Computed values

compound & symmetry & system & method & result \\
\hline
HfSTe & P-6m2 & - & HSE06 hybrid DFT & N(E) within ~0.2 eV of E$_{F}$ 0.241 states/eV per atom \\
WNb$_{2}$ & P-1 & - & r2SCAN meta-GGA & calculated bandgap energy 0.0 eV \\
ZnTlAlSe$_{3}$Te & P1 & -1.5% biaxial strain in the (001) plane & B3LYP & min. optical phonon freq. at Γ (imag. as negative) 58.28 cm⁻¹ \\
TaCoNi$_{2}$ & Fmmm & - & BEEF-vdW & volume 12 Å3/atom \\